Relaxed structures from a DFT study of the aqueous cleavage of the Si-H bond of SiH(GeH3)2-H (a cluster model of SiGe) by F⁻ with NH4⁺; 3 further explicit waters, its parts already together

They can include metastable forms and fragments. Learned potentials proposed many of the starting structures.

The reactants' complex (1 F, 2 Ge, 18 H, 1 N, 3 O and 1 Si atoms, singlet), relaxed in B3LYP-D4 in a continuum of water:
26
pbc="F F F"
Ge 1.883 0.486 -2.1
Si 0.323 1.817 -0.875
Ge -1.889 1.41 -1.689
H 0.655 3.259 -1.034
F 1.161 -1.477 1.713
N -0.682 -2.075 -0.03
O -2.664 -0.615 1.42
O 3.434 -0.224 1.505
O -0.508 0.056 2.977
H 3.326 0.667 -1.58
H 1.518 -1.009 -1.989
H 1.863 0.873 -3.594
H 0.403 1.486 0.571
H -2.123 2.179 -3.007
H -2.094 -0.092 -1.972
H -2.963 1.857 -0.673
H -0.473 -1.722 -0.969
H -1.521 -1.584 0.35
H -0.864 -3.081 -0.085
H 0.134 -1.877 0.631
H -1.944 -0.285 2.016
H -3.014 0.176 0.983
H 2.562 -0.703 1.545
H 3.538 0.026 0.575
H 0.175 -0.514 2.519
H -0.234 0.967 2.791

The products' complex (1 F, 2 Ge, 18 H, 1 N, 3 O and 1 Si atoms, singlet), relaxed in B3LYP-D4 in a continuum of water:
26
pbc="F F F"
Ge -0.464 -1.218 -2.806
Si 0.469 -1.881 -0.69
Ge 2.071 -0.431 0.364
H 1.135 1.627 -2.087
F 1.816 -2.682 -1.572
N -1.312 1.598 0.007
O -0.557 -0.591 2.932
O -0.844 2.131 2.761
O -0.891 -1.086 0.294
H -1.117 -2.409 -3.56
H 0.607 -0.663 -3.781
H -1.565 -0.129 -2.708
H 0.11 -3.212 -0.121
H 3.268 -0.108 -0.564
H 1.502 0.93 0.832
H 2.69 -1.079 1.632
H -1.15 1.969 0.97
H -1.192 0.544 0.045
H -2.256 1.838 -0.309
H -0.627 1.997 -0.643
H -0.663 -0.823 1.969
H 0.344 -0.867 3.155
H -0.679 1.164 2.908
H 0.007 2.561 2.935
H 1.034 2.377 -2.173
H -1.735 -1.557 0.21

An intermediate (1 F, 2 Ge, 18 H, 1 N, 3 O and 1 Si atoms, singlet), relaxed in B3LYP-D4 in a continuum of water:
26
pbc="F F F"
Ge 2.128 -1.159 -0.637
Si 0.264 -1.74 0.754
Ge 1.431 -0.745 2.787
H -0.86 -0.801 1.014
F -0.67 -2.372 -0.702
N -1.667 -0.134 -1.981
O -2.647 1.271 0.349
O -0.019 2.261 0.463
O 0.429 1.763 -2.203
H 2.633 0.277 -0.357
H 1.891 -1.257 -2.167
H 3.324 -2.093 -0.318
H 0.226 -3.099 1.359
H 2.912 -1.127 3.14
H 1.527 0.826 2.727
H 0.713 -0.954 4.17
H -0.854 0.483 -2.209
H -2.256 -0.267 -2.808
H -1.325 -1.051 -1.626
H -2.207 0.332 -1.226
H -2.859 0.658 1.071
H -3.363 1.927 0.356
H -0.937 1.911 0.519
H 0.49 1.744 1.108
H 0.389 1.955 -1.233
H 1.311 1.39 -2.35
